DFT results

- Fr2Li2ZnCuPo4 (C222): BLYP (remark: doubtful: it includes the strain energy of another functional's geometry) energy of mixing from FrLiZnPo2 and FrLiCuPo2 in the I-4m2 structure 7.964 meV/atom